Computed values

- Cu2Ni8Te9 in P4: r2SCAN enthalpy of formation 0.0 eV per atom
- Zr5Ge4 in P21/c: r2SCAN enthalpy of formation -0.9 eV per atom